Computed values

Compound & Space group & Case & Functional & Remark & Result \\
\hline
amorphous HfO2 with 6.7 OH per nm² & - & reaction O-H* + Hf(NEtMe)4 → O-Hf(NEtMe)3* + HNEtMe (Hf(NEtMe)4 = tetrakis(ethylmethylamido)hafnium) at a full inhibitor layer of (dimethylamino)trimethylsilane (bound by SiMe3(NMe2) + H* → SiC3H9* + C2H7N; 2.5 per nm²), less one molecule per cell,, 1.19 nm² cell, gas at 10 Pa & transition-state theory on HSE06-D3(BJ)//r2SCAN+rVV10 & not checked against measurements; crowded by its periodic images; one patch of a glass that a learned potential made; the top may be a constrained point on the way into the layer; with estimated vibrations & log10 of the net rate per site in s⁻¹, ignoring competing reactions (150 °C) -0.4; log10 of the net rate per site in s⁻¹, ignoring competing reactions (250 °C) -1.9; log10 of the net rate per site in s⁻¹, ignoring competing reactions (350 °C) -3.0 \\
thermal ALD of Ru on Ru(10$\bar{1}$5) using (ethylbenzene)(1,3-cyclohexadiene)Ru(0) followed by H$_{2}$ & - & doses: 10 Pa for 2 s then 100 Pa for 10 s, with 5 s purges, PhEt: ethylbenzene, chd: 1,3-cyclohexadiene & a mean-field microkinetic model on r2SCAN+rVV10//rev-vdW-DF2 (worse than guessing on published processes) & this model missed its lab check; every site acts as a step edge in the model; the precursor already loosens a ligand as it lands; the model has no sink for the precursor's carbon, so any that stays limits growth; the window has gaps & lowest temperature of the ALD window (scanned from 50 to 400 °C) 50 °C \\
ZrN & Fm$\bar{3}$m & free-standing (100) slab, 1.83 nm thick,, 8 atomic layers & PBEsol on rescaled r2SCAN geometries & this method missed its lab check on elements' work functions & work function 2.35 eV \\
Si & Fd$\bar{3}$m & in biaxial tension in (110), equal strains in the plane, free along its normal & RPBE & - & mean in-plane true stress (at 12% biaxial strain) 14.9 GPa; mean in-plane true stress (at 14% biaxial strain) 15.6 GPa; mean in-plane true stress (at 16% biaxial strain) 15.9 GPa; mean in-plane true stress (at 18% biaxial strain) 15.9 GPa; mean in-plane true stress (at 20% biaxial strain) 15.7 GPa; mean in-plane true stress (at 22% biaxial strain) 15.2 GPa \\
reaction CHC* → CH* + C* on Si-terminated ZrSi2(021) (axes c < a < b) & - & - & harmonic transition-state theory on optB88-vdW//rev-vdW-DF2 & the same calculation in rev-vdW-DF2 missed its lab check on barriers & log10 of the forward rate constant in s⁻¹ (200 °C) 1.5; log10 of the forward rate constant in s⁻¹ (300 °C) 3.5; log10 of the forward rate constant in s⁻¹ (400 °C) 5.0; log10 of the backward rate constant in s⁻¹ (300 °C, per site at unit coverages) -2.9 \\
a-InGaZnO$_{4}$ obtained at a quenching rate of 3 K ps⁻¹ & - & Ga atom (bonded to 4 O; 1.87 Å from the defect) at an O vacancy (charge +2; the missing O was bonded to 2 Ga and 1 Zn; nearest metals Ga at 1.9 Å, Ga at 2.0 Å, Zn at 2.7 Å, Zn at 2.8 Å and Zn at 3.2 Å) & r²SCAN & not checked against measurements; a learned potential made the glass; without the cell's charged background, about 0.2 eV higher per unit of positive charge; with the core hole its sign may differ & initial-state Ga 1s binding-energy shift (relative to its element's mean in the defect-free film) 0.35 eV; initial-state Ga 1s binding-energy shift (relative to the same atom without the defect) 0.42 eV \\
amorphous SiO$_{2}$ bearing 4.1 OH groups per square nanometer & - & C atom (in a molecule with no bond to the surface; bonded to 3 H and C; one of 2 alike) of intact adsorbed acetone, coverage 0.69 per nm² & HSE06 ΔSCF on r2SCAN+rVV10 geometries & not checked against measurements; one small patch, and a learned potential made the glass; the surface is metastable, as it has a lower form; at best metastable, as a reacted form is lower & core-level C 1s binding-energy shift (relative to C bonded to 3 H and C in gaseous acetone) -0.10 eV \\
2H-MoS$_{2}$ (P63/mmc) doped on the Mo site to V/(V + Mo) = 12.5% (2.3×10²¹ cm⁻³) & - & bulk layered crystal, periodic array of neutral dopants, at the undoped r2SCAN+rVV10 lattice, no spin-orbit coupling & HSE06 on r2SCAN+rVV10 geometries & this method missed its lab check & calculated change in the band gap on doping (between the host-like band edges) -0.243 eV \\
homogeneous gas reaction in which Ir(CH$_{2}$CHCH$_{2}$)(CO)$_{3}$ oxidatively adds Si$_{2}$H$_{6}$ to afford Ir(CH$_{2}$CHCH$_{2}$)(SiH$_{3}$)$_{2}$(CO)$_{3}$ & - & - & r2SCAN-D4//ωB97X-D3(BJ) & the same calculation in ωB97M-V missed its lab check on activation energies; part of the path wasn't followed, so the barrier may be higher & activation enthalpy at 298 K (from separated reactants, singlet path) 60.8 kJ/mol \\
bare (010) surface of β-Ga$_{2}$O$_{3}$ & - & reaction Ga* + TiF4(g) → [1 Ti in Ga's place, with 1 F adsorbed]* + GaF3(g) at a top Ga atom (originally bonded to 3 O), 1.37 nm² cell & RPBE//r2SCAN+rVV10 & not checked against measurements; the surface is metastable, as it has a lower form & reaction energy of the conversion 0.28 eV \\
hydroxylated monoclinic ZrO2(-111), with 4.5 bridging OH per nm² & - & C atom (in C9H24HfN3; bonded to 3 H and C; one of 3 alike) of the adsorbed product of the step O-H* + Hf(NEtMe)4 → O-Hf(NEtMe)3* + HNEtMe, coverage 0.75 per nm² & PBEsol ΔSCF on r2SCAN+rVV10 geometries & not checked against measurements; the product may have lower forms & core-level C 1s binding-energy shift (relative to C bonded to 3 H and C in gaseous Hf(NEtMe)4) -0.55 eV \\
rhombohedral YOF & - & B$_{\mathrm{F}}$ & DD-RSH-CAM & a charge may not be stable; the host's gap may be too wide & transition level above valence band (+2/+1) 5.89 eV; transition level below conduction band (+2/+1) 2.64 eV; transition level above valence band (+1/0) 6.08 eV; transition level below conduction band (+1/0) 2.44 eV \\
TiN & Fm$\bar{3}$m & Cu$_{\mathrm{N}}$ & RPBE on r2SCAN geometries & not checked against measurements & solution energy (against bulk Cu and N2) 5.50 eV \\
amorphous In-Ga-Zn-O (In:Ga:Zn = 5:1:3) & - & Zn atom (bonded to 5 O at 1.99 to 2.20 Å), defect-free, quenched sample 3 & HSE06 on r2SCAN geometries & such values missed their lab check; a learned potential made the glass & quadrupole coupling C_Q of ⁶⁷Zn 13.0 MHz \\
lone copper adatom at an A step on Cu(111) whose edge has germanium in every second site & - & - & RPBE & the same calculation in r2SCAN+rVV10 missed its lab check on barriers; the added element's arrangement is assumed & hopping barrier on the upper terrace 0.077 eV; hopping barrier along the step's foot 0.289 eV; barrier for descending the step by a hop, from its upper edge 0.276 eV; Ehrlich-Schwoebel barrier by a hop (descent saddle less terrace saddle) 0.352 eV; barrier for descending the step by exchange, from its upper edge 0.139 eV; Ehrlich-Schwoebel barrier by exchange (descent saddle less terrace saddle) 0.215 eV \\
gas-phase dissociative electron attachment e⁻ + InMe2(PH3) → InMe(PH3) + CH3⁻ & - & - & PBE0-D3(BJ)//ωB97X-D3(BJ) & not checked against measurements & thermochemical threshold energy at 0 K 1.29 eV \\
gas-phase reaction SnMe(NMe2)3 + NH3 → SnMe(NH2)(NMe2)2 + HNMe2 & - & - & transition-state theory on r2SCAN-D4//PBE0-D3(BJ) & not checked against measurements; the barrier from the reactants' complex may be much higher & log10 of the rate per molecule in s⁻¹ under 100 Pa of the co-reactant (200 °C) -1.6; log10 of the rate per molecule in s⁻¹ under 100 Pa of the co-reactant (300 °C) -0.9; log10 of the rate per molecule in s⁻¹ under 100 Pa of the co-reactant (400 °C) -0.4 \\
HF adsorbed on fluorinated anatase TiO2(001), with 4.7 terminal F per nm² & - & coverage 0.78 per nm², intact & r2SCAN+rVV10 & the real surface's reconstruction is left out & deformation energy of the surface 0.94 eV; deformation energy of the adsorbate 0.12 eV; interaction energy of the deformed adsorbate and surface -1.71 eV; nonlocal dispersion term of the adsorption energy -0.16 eV; zero-point energy change on adsorption 0.08 eV; highest harmonic wavenumber of the adsorbate 2728 cm-1 \\
aqueous cleavage of the Ti-N bond of Ti(OOH)(OH)2-NHTi(OH)3 (a cluster model of titanium nitride in peroxide) by OH⁻ & - & 3 further explicit waters, etchant at 1 mol/L, hydrolysis & LC-ωPBE-D3(BJ)/SMD//B3LYP-D4 & this method missed its lab check; the metal has fewer neighbors than in many solids, so may react far more easily than its film; the metal may hold too few waters; ωB97M-V's barriers on metals are below measured ones; forms with a further bridge, which can be much lower, were left out & Gibbs energy barrier at 25 °C (largest rise from the reactants or any minimum reached first) 14.8 kJ/mol; log10 of the Eyring rate per bond in s⁻¹ (25 °C, 1 mol/L of etchant) 10.2 \\
gas-phase electron-impact dissociative ionization SFCl + e⁻ → Cl⁺ + SF + 2e⁻ & - & - & r2SCAN-D4//ωB97X-D3(BJ) & not checked against measurements & thermochemical threshold energy at 0 K 15.88 eV \\
gaseous Co(allyl) & - & name: (allyl)cobalt & ωB97M-V//ωB97X-D3(BJ) & not checked against measurements; spin-contaminated & vertical ionization energy 6.72 eV; adiabatic ionization energy 6.60 eV \\
SiGe & F-43m & recoiling Si atom, bonded to 4 Ge, 144-atom cell at 0 K, kicked about 3° off [-1-1-1], 68° from pointing at a bonded neighbour, on a line that passes 2.1 Å from the Ge atom 4.1 Å ahead, one trajectory after a recoil of 9.95 eV & PBEsol on r2SCAN geometries & not checked against measurements & energy stored in the relaxed damage 5.49 eV \\
2H-MoS2 & P63/mmc & O on S's site, 2H polytype, at the measured lattice, charge 0, atom: S with 3 Mo at 2.39 to 2.40 Å, 4.1 Å from the defect & HSE06 ΔSCF on r2SCAN geometries & such values missed their lab check, which had only other elements & core-level S 2p binding-energy shift (relative to the perfect crystal) 0.07 eV \\
oxygen vacancy (V_O) close to the interface between amorphous SiO$_{2}$ and amorphous InGaZnO$_{4}$ (model 2) & - & 0.5 Å into the amorphous InGaZnO4 from interface 1 & TASK & one site in one model; a metastable level in HSE06; the glass itself may hold the carrier; includes a wider rearrangement of the stack; a lower structure may be missing; the same calculation in HSE06 missed its lab check & transition level above valence band of amorphous InGaZnO4 (+2/+1) 2.25 eV \\
β-phase Si$_{3}$N$_{4}$(0001) covered by 6.0 OH and 6.0 NH per nm² & - & reaction O-H* + Ru(EtCp)(NC4H4) → O-Ru(EtCp)* + pyrrole (Ru(EtCp)(NC4H4) = (ethylcyclopentadienyl)(pyrrolyl)ruthenium), 1.50 nm² cell, gas at 10 Pa & transition-state theory on rev-vdW-DF2//r2SCAN+rVV10 & this method missed its lab check on sticking probabilities; the slab has a lower form & Arrhenius activation energy of the reaction from the adsorbed state (250 °C) 1.13 eV; log10 of the rate constant of the reaction from the adsorbed state in s⁻¹ (250 °C) 2.3; log10 of the reverse rate constant in s⁻¹ (250 °C) 10.3; log10 of the reaction probability per collision (250 °C) -8.9 \\
cubic TiSrO$_{3}$ & - & B$_{\mathrm{i}}$ & HSE06 + a hydrogenic model with r2SCAN's band mass & a lower state may be missing; the host's gap is unsure; this method missed its lab check & transition level above valence band (+3/+2) 3.33 eV; transition level below conduction band (+3/+2) 0.00 eV; transition level above valence band (+2/+1) 3.33 eV; transition level below conduction band (+2/+1) 0.00 eV; transition level above valence band (+1/0) 3.33 eV; transition level below conduction band (+1/0) 0.00 eV \\
MgO & - & F$_{\mathrm{i}}$ & HSE06 & the guest may have taken a host atom's site & distance from the F atom to its nearest neighbour, Mg (charge +1) 2.10 Å \\
RP-structured Ca$_{3}$Ti$_{2}$O$_{7}$ & - & (001) film at +2% biaxial strain, space group Cmc21, the ideal Ruddlesden-Popper cell's axes a ≤ b & r2SCAN+rVV10 & this method missed its lab check; the cell is polar, so this may be a frozen ferroelectric's response; r2SCAN+rVV10 missed a lab check of how strain shifts anatase's soft mode & soft-mode frequency along a 127 cm-1; soft-mode frequency along b 127 cm-1; soft-mode frequency along c 211 cm-1; soft-mode share of the ionic permittivity along a 0.13; soft-mode share of the ionic permittivity along b 0.13; soft-mode share of the ionic permittivity along c 0.16 \\
Si$_{44}$N$_{62}$H$_{26}$ supercell representing amorphous SiN:H with 20 at% H & - & reaction Si-H + NH3 → Si-NH2 + H2 of one molecule with one Si-H bond, at one 1.48 Å bond picked as typical, with the attacked Si bonded to H at 1.48, N at 1.71, N at 1.75 and N at 1.75 Å, and the leaving H to 1 Si & transition-state theory on r2SCAN+rVV10 & not checked against measurements; the glass is a bond-switching model; the highest of 2 saddles; rough, as the saddle's unstable mode wasn't resolved; no tunnelling or back reaction & log10 of the prefactor in s⁻¹ (including the zero-point term, 900 °C) 11.6 \\
the gas-phase dissociative ionization e⁻ + Hdmpd → (CH3)2CCHCCH2 + CH3⁺ + 2 e⁻ & - & parent molecule: 2,4-dimethyl-1,3-pentadiene & B2GP-PLYP-D3(BJ)//ωB97X-D3(BJ) & this method's mean absolute error is over its lab check's limit & thermochemical threshold energy at 0 K 13.43 eV \\
WSi$_{2}$ & I4/mmm & V_Si–B complex & r²SCAN & not checked against measurements & log10 of the vacancies per host atom needed to trap half of the B (100 °C) -44.9; log10 of the vacancies per host atom needed to trap half of the B (400 °C) -25.3; log10 of the vacancies per host atom needed to trap half of the B (800 °C) -16.3 \\
SiO2 on the polar faces of 4H-SiC & - & Si atom (bonded to 4 C at 1.88 to 1.89 Å; 6.4 Å into the 4H-SiC from the interface at the C face (000-1) of 4H-SiC) in a stack & r2SCAN ΔSCF on HSE06 geometries & atoms' shifts narrowly missed their lab check; one small model of the interface; the frozen core made Si's shifts 12% too large in test molecules & core-level Si 2p binding-energy shift (relative to the mean line inside the 4H-SiC) 0.03 eV \\